Computed values

PET-OMAD-S (machine-learned potential) run on Nb2MoRu (#123) finished: formation energy per atom = -0.2 eV per atom